crystal  symmetry  system  method  remark  surface formation energy [J/m^2]
monoclinic Mg2PdAu8 intermetallic  C2/m  (110)-oriented surface, 7.8 Å thick  HSE06 hybrid DFT  doubtful: it includes the strain energy of another functional's geometry  1.18